Simulation summary

According to r2SCAN+rVV10, Mo(NtBu)2(NMe2)2 adsorbed on β-Si3N4(0001) with 6.0 NH2 and 6.0 NH per nm² (0.67 intact molecules per nm²) has a shortest donor-H-to-acceptor distance in N-H···N hydrogen bonds from the surface of 2.31 Å and a largest-magnitude change in Mo-N bond length on adsorption (signed) of 0.014 Å.
According to r2SCAN+rVV10, SiH<sub>2</sub>I<sub>2</sub> on α-cristobalite SiO<sub>2</sub>(101) with 4.9 single silanols per nm² (0.61 intact molecules per nm²) has a shortest O-H···I hydrogen bond length, from surface H to acceptor I of 2.86 Å, a largest-magnitude change in I-Si bond length on adsorption (signed) of 0.015 Å and a largest-magnitude change in Si-H bond length on adsorption (signed) of -0.002 Å.
According to r2SCAN+rVV10, W(CO)<sub>6</sub> precursor or gas species adsorbed on hydroxylated anatase TiO<sub>2</sub>(001), terminal OH site density 4.7/nm² (0.78 intact molecules per nm²) (remark: the real surface's reconstruction is left out) has a shortest donor-H-to-acceptor distance in O-H···O hydrogen bonds from the surface of 2.16 Å and a largest-magnitude change in W-C bond length on adsorption (signed) of 0.012 Å.
At the r2SCAN+rVV10 level, SiH<sub>3</sub>(NiPr<sub>2</sub>) on O-terminated TiN(111), with 1 ML O in the next-layer N sites and 1/3 of the O atoms capped by H (1.08 intact molecules per nm²) (remark: an idealized termination) shows a shortest O-H···N hydrogen bond length, from surface H to acceptor N of 1.70 Å, a largest-magnitude change in Si-N bond length on adsorption (signed) of 0.047 Å, a largest-magnitude change in C-N bond length on adsorption (signed) of 0.038 Å and a largest-magnitude change in Si-H bond length on adsorption (signed) of -0.019 Å.
At the r2SCAN+rVV10 level, SOCl<sub>2</sub> adsorption on OH- and H-covered Si(100)-2×1, one OH and one H per dimer, all OH on the same side of the row (0.85 intact molecules per nm²) (remark: at best metastable, as a reacted form is lower in r2SCAN+rVV10) shows a shortest donor-H-to-acceptor distance in O-H···O hydrogen bonds from the surface of 1.92 Å, a largest-magnitude change in S-Cl bond length on adsorption (signed) of 0.012 Å and a largest-magnitude change in S-O bond length on adsorption (signed) of 0.011 Å.
According to r2SCAN+rVV10, EtSH adsorbed on amorphous Si2N2O with 1.7 NH2, 3.4 OH and 3.4 NH per nm² (0.85 intact molecules per nm²) (remark: one small patch, and a learned potential made the glass; the surface is metastable, as it has a lower form) has a shortest hydrogen bond donated by the adsorbate's S-H group, H···N distance of 2.25 Å and a largest-magnitude change in S-H bond length on adsorption (signed) of 0.012 Å.
According to r2SCAN+rVV10, B(OEt)3 adsorbed on hydroxylated α-Al2O3(0001), with 15.3 bridging OH per nm² (0.73 intact molecules per nm²) has a shortest donor-H-to-acceptor distance in O-H···O hydrogen bonds from the surface of 2.05 Å and a largest-magnitude change in C-O bond length on adsorption (signed) of 0.013 Å.
According to r2SCAN+rVV10, HCl on hydroxylated β-Ga<sub>2</sub>O<sub>3</sub>(010) (5.8 terminal and 5.8 bridging OH per nm²) (0.73 intact molecules per nm²) (remark: at best metastable, as a reacted form is lower in r2SCAN+rVV10) has a shortest hydrogen bond donated by the adsorbate's Cl-H group, H···O distance of 1.44 Å and a largest-magnitude change in Cl-H bond length on adsorption (signed) of 0.121 Å.
According to r2SCAN+rVV10, NH<sub>3</sub> on NH<sub>2</sub>/H-terminated AlN(10-10), one NH<sub>2</sub> per top Al and one H per top N (1.08 intact molecules per nm²) has a r<sub>min</sub>(H···N), hydrogen bond N–H···N with adsorbate as H donor of 2.23 Å and a largest-magnitude change in N-H bond length on adsorption (signed) of 0.008 Å.
According to r2SCAN+rVV10, SiH3(NMe2) adsorbed on Ge(100)-(2×1), with one OH and one H on each dimer, and every OH on the same side of the row (0.78 intact molecules per nm²) (remark: at best metastable, as a reacted form is lower in r2SCAN+rVV10) has a shortest O-H···N hydrogen bond length, from surface H to acceptor N of 1.73 Å, a largest-magnitude change in Si-N bond length on adsorption (signed) of 0.045 Å and a largest-magnitude change in Si-H bond length on adsorption (signed) of -0.011 Å.